Simulation summary

Compound; Case; Functional; Remark; Shortest Si–Si bond [Å]; Largest bonded Si–Si distance [Å]; Si–Hf bond length to the adsorbate [Å]
Si(100)-(2×1):H with H–Si–Si–H dimers; "surface Si atom (bonded to 3 Si, and to Hf of the adsorbate; 0.2 Å above the adsorbate-free surface's top heavy atom) beside the adsorbed product of the step Si-H* + Hf(MeCp)2Me(OMe) → Si-Hf(MeCp)2(OMe)* + CH4, at a coverage of 0.85/nm²"; r²SCAN+rVV10; the product may have lower forms; 2.40; 2.41; 2.79